Calculated properties

Formula & Space group & Method & Result \\
\hline
monoclinic FO$_4$V$_2$ & C2/c & r²SCAN & cell volume per atom 10.5 Å³/atom \\
cubic Co$_2$GaTi & Fm$\bar{3}$m & r²SCAN & volumetric mass density 7.94 g/cc; cohesive energy 4.75 eV atom⁻¹; DOS at the Fermi level 0.257 per eV per atom \\